compound	functional	result
Mo0.5W0.5Se2 on GeBi2Te4	HSE06 with r2SCAN's spin-orbit shift	calculated band gap of Mo0.5W0.5Se2 1.76 eV
Sb2Te2Se on Bi2Te2Se	HSE06 with r2SCAN's spin-orbit shift	calculated band gap of Sb2Te2Se 0.762 eV
monolayer BiOCl stacked on monolayer Bi2Te2S	HSE06 with r2SCAN's spin-orbit shift	calculated band gap of BiOCl 3.51 eV
monolayer CaI2 stacked on monolayer Bi2Te2S	HSE06 with r2SCAN's spin-orbit shift	calculated band gap of CaI2 4.65 eV
monolayer BiOBr stacked on monolayer GeBi2Te4	HSE06 with r2SCAN's spin-orbit shift	calculated band gap of BiOBr 3.08 eV
monolayer SnS2 stacked on monolayer GeBi2Te4	HSE06 with r2SCAN's spin-orbit shift	calculated band gap of SnS2 2.46 eV
monolayer MoS2 stacked on monolayer Bi2Te2Se	HSE06 with r2SCAN's spin-orbit shift	calculated band gap of MoS2 2.07 eV
monolayer MgBr2 stacked on monolayer PbBi2Te4	HSE06 with r2SCAN's spin-orbit shift	calculated band gap of MgBr2 5.90 eV
BiTeCl on Bi2Te2Se	HSE06 with r2SCAN's spin-orbit shift	calculated band gap of BiTeCl 1.54 eV